DFT results

Calculations on the reaction HfCp2Cl2 → Hf(C5H5)2Cl* + Cl* (HfCp2Cl2 = dichlorobis(cyclopentadienyl)hafnium) at a full inhibitor layer of bis(dimethylamino)dimethylsilane (bound by SiMe2(NMe2)2 → SiC6H17N2* + ½ H2; 1.9 per nm²) on bare Ru(0001) (1.57 nm² cell) with rev-vdW-DF2//r2SCAN+rVV10 (remark: not checked against measurements; a product has no bond to the surface, and might desorb; the inhibitors move aside, over an unknown barrier) yield a ΔE_rxn (separated reactants → adsorbed products) of 0.52 eV.
Calculations on the reaction Si2Cl6* → 2 SiCl3* on Ni-terminated δ-Ni2Si(100) (axes b < a < c) with r2SCAN+rVV10//rev-vdW-DF2 (remark: not checked against measurements) yield a ΔE of reaction with adsorbates at infinite separation of -2.19 eV.